Simulation summary

intergranular diffusion of F along the Σ5 (210)[001] symmetrical tilt boundary in fcc Rh by RPBE (remark: the same calculation in r2SCAN missed its lab check) -> activation energy for migration of interstitial F along [001] 0.59 eV, activation energy for migration of interstitial F along [12̄0] 1.03 eV